PBEsol on r2SCAN geometries predicts that Cr dissolved in IrSi (Pnma) (chemical potentials bounded by the elemental phases or spontaneous vacancy formation, competing compounds not considered) (remark: the same calculation in r2SCAN missed its lab check) has an equilibrium Ea for Ir-vacancy-assisted diffusion from the ground-state site, Ir-rich of 4.82 eV and an activation energy for Ir-vacancy-mediated diffusion at equilibrium under Si-rich conditions, referenced to the most stable site of 3.37 eV.
PBEsol on r2SCAN geometries predicts that dissolved Fe in IrO2 (P42/mnm) (rich limits set by the pure elements or spontaneous vacancies, ignoring other compounds) (remark: the same calculation in r2SCAN missed its lab check; this route is in doubt) has an equilibrium Ea for Ir-vacancy-assisted diffusion from the ground-state site, Ir-rich of 6.96 eV and an activation energy for Ir-vacancy-mediated diffusion at equilibrium under O-rich conditions, referenced to the most stable site of 4.31 eV.